Computed values

crystal	symmetry	system	method	remark	result
In₄Ag₃	No. 38	Cd_In (11-fold site), 25% Cd	DFT-PBEsol	doubtful	cell parameter a 3.336 Å; lattice constant b 4.609 Å; length of lattice vector c 18.70 Å
zinc-blende CuCl	No. 216	Br_Cl, 1 in 16	DFT-PBE	-	cell parameter a 5.443 Å; ⟨d⟩ from the doped site to its 4 NNs 2.468 Å; relative variation of the volume per atom 1.005 %